Simulation summary

Formula	Space group	System	Method	Remark	Result
CuAl2Co	P4/mmm	-	DFT-LDA	-	near-Fermi-level density of states (DOS, window half-width ≈ 0.4 eV) 0.467 states/eV per atom; spin polarization near the Fermi level -2.06 %; maximum site-projected spin moment 0.247 Bohr magnetons
TlInSeCl6	I-4	on the lattice of TlInSeBr6	r2SCAN meta-GGA	without LO-TO splitting	highest-frequency Γ mode without LO–TO splitting 271 1/cm
ZnCu2Hf	P4/mmm	-	HSE06 hybrid DFT	-	calculated E_gap 0.00 eV
SnNbHf	I4mm	-	PET-OMat-S (machine-learned potential)	-	VRH shear modulus G 63.11 GPa; VRH Young's modulus 162.6 GPa; elastic modulus C11 178.8 GPa; elastic modulus C12 131.1 GPa; elastic modulus C13 73.90 GPa; elastic modulus C33 236.9 GPa
Mo2WTa3	P4/mmm	-	MACE-MPA-0 (machine-learned potential)	-	elastic modulus C44 56.76 GPa; Poisson's ratio (Voigt–Reuss–Hill average) 0.366; longitudinal wave speed c_L in a polycrystal 5.106 km s⁻¹; aggregate shear-wave velocity V_S 2.350 km s⁻¹; Debye temperature from elastic wave velocities 306.9 K
MoCr2Al	Fm-3m	-	r2SCAN+SOC	doubtful	total magnetic moment per atom 0.75 μB/atom
Mo2TiSe6	P3m1	-	rVV10	-	formation energy -0.70 eV/atom
CaBaSe2	R-3m	-	AFQMC	-	E_coh per atom 4.538 eV/atom